Computed values

Task: estimate the r2SCAN result for TiMn6Sn5Ge (space group P6mm).
Answer: density 7.40 g/cm³, energy above competing phases 116 meV/atom, cohesive energy 3.46 eV/atom and states at Fermi level 0.70 per eV per atom

Task: estimate the r2SCAN+rVV10 result for TlLuO2 (space group P-3m1).
Answer: density 10.39 g/cm³ and cohesive energy 5.82 eV/atom

Q: What does r2SCAN give for CoMo2S4 (space group C2/m)?
A: The density is 5.69 g/cm³, the energy above competing phases is 94 meV/atom, the cohesive energy is 4.72 eV/atom and the states at Fermi level is 0.47 per eV per atom.

Q: What does r2SCAN+D4 give for YI3 (space group R-3)?
A: The density is 4.48 g/cm³ and the energy above competing phases is -217 meV/atom.
Experimentally, YI3 (R-3) has a density of 4.62 g/cm³ (trigonal).

Q: What does optB86b-vdW give for GaSiS (space group R-3m)?
A: The density is 3.33 g/cm³.

Task: estimate the r2SCAN+U result for PbCrO3 (space group Pnma).
Answer: density 8.86 g/cm³, energy above competing phases 111 meV/atom and states at Fermi level 0.19 per eV per atom

Q: What does r2SCAN+rVV10 give for ThPtGe (space group P63/mmc) (NM calculation)?
A: The density is 12.80 g/cm³, the cohesive energy is 6.72 eV/atom and the states at Fermi level is 0.40 per eV per atom.

Q: What does r2SCAN give for Sr3Er2O6 (space group R-3c)?
A: The density is 6.70 g/cm³ and the energy above competing phases is 101 meV/atom.

Task: estimate the r2SCAN result for KLaPt2S6 (space group C2/m).
Answer: density 4.64 g/cm³, energy above competing phases 112 meV/atom and cohesive energy 4.43 eV/atom

Task: estimate the r2SCAN result for BiB2O3F3 (space group P1).
Answer: density 5.04 g/cm³, energy above competing phases 25 meV/atom and cohesive energy 5.42 eV/atom

Q: What does r2SCAN+U give for LiBe2CrO4 (space group P3m1)?
A: The density is 3.75 g/cm³.

Task: estimate the r2SCAN+U+rVV10 result for TlFeCl3F (space group Amm2).
Answer: density 4.40 g/cm³ and energy above competing phases 51 meV/atom

Q: What does r2SCAN give for KNa2CuO2 (space group I4mm)?
A: The density is 2.98 g/cm³ and the cohesive energy is 3.33 eV/atom.

Q: What does PBE give for RePtB2 (space group R-3m)?
A: The density is 15.05 g/cm³, the cohesive energy is 6.62 eV/atom and the states at Fermi level is 0.41 per eV per atom.

Q: What does r2SCAN+rVV10 give for Rb2(OH)2·H2O (space group Amm2)?
A: The density is 3.37 g/cm³ and the cohesive energy is 3.51 eV/atom.

Task: estimate the r2SCAN result for ZrMoSb (space group Pnma).
Answer: density 8.45 g/cm³, energy above competing phases 187 meV/atom, cohesive energy 4.98 eV/atom and states at Fermi level 0.86 per eV per atom